Computed values

With AM05, we obtain for a neutral Zr vacancy in D019 ZrNi3 in P63/mmc (24-atom cell, Ni-rich) (remark: doubtful: it includes the strain energy of another functional's geometry) a formation energy of 3.45 eV.